Calculated properties

Q: What does PBEsol+D3(BJ) give for the (112̄0) surface of Bi in P6₃/mmc, No. 194 (10.7 Å thick layer) (remark: doubtful)?
A: The mean density of states in a window of roughly ±0.2 eV centred on E_F is 0.052 states/eV per atom.

Q: What does PBEsol give for the (100) surface of Zr2TiGa2 in P4/mbm (7.0 Å film)?
A: The mean density of states in a window of roughly ±0.2 eV centred on E_F is 1.031 states/eV per atom, the spin polarization around the Fermi energy is 5.47 % and the largest atomic spin magnetic moment is 0.855 μ_B.